HSE06 + SOC gives electrons in NaYMgWO6 (P21) (remark: The electrons are so heavy that they may hop rather than move in bands, which the calculation assumes) a Seebeck coefficient at 600 K (doping 1e+18 per cm³) of -787 μV/K, a Seebeck coefficient at 600 K (doping 1e+19 per cm³) of -588 μV/K, a Seebeck coefficient at 600 K (doping 1e+20 per cm³) of -391 μV/K and a Seebeck coefficient at 600 K (doping 1e+21 per cm³) of -200 μV/K.
HSE06 + SOC predicts that electrons in PbSn3Te4 (Cmmm) has a Seebeck coefficient at 600 K (doping 1e+18 per cm³) of 22 μV/K, a Seebeck coefficient at 600 K (doping 1e+19 per cm³) of -110 μV/K, a Seebeck coefficient at 600 K (doping 1e+20 per cm³) of -136 μV/K and a Seebeck coefficient at 600 K (doping 1e+21 per cm³) of -81 μV/K.